Calculated properties

rigid-ion Morse (force field) gives SnZr$_{3}$O$_{8}$ in I$\bar{4}$2m (remark: doubtful: the cell and its end members may not have kept one structure) an enthalpy of mixing ΔH$_{mix}$ from the P42/nmc end members ZrO$_{2}$ and SnO$_{2}$ of 20.48 meV per atom.